With DFT-r2SCAN, we obtain for Sc2Ge2Se5 (space group P-3m1, No. 164) a theoretical minimum vertical band gap of 0.993 eV.
Calculations on the ordered Sn0.5Ge0.25Si0.25 (11-20) surface (space group R3m, No. 160) (8.6 Å film, hydrogen-capped) with PBE+D3 yield a theoretical minimum vertical band gap of 1.054 eV.
With DFT-HSE06, we obtain for the (100) surface of BVS4 (space group I-4) (5.0 Å film) a theoretical minimum vertical band gap of 1.629 eV.
Experiment gives bulk CsI (B2 (CsCl-type), Pm-3m) a band gap of 6.3 eV. Calculations on the NaCl-type cesium iodide (110) surface (10.8 Å film) with HSE06@PBE yield a theoretical minimum vertical band gap of 4.468 eV.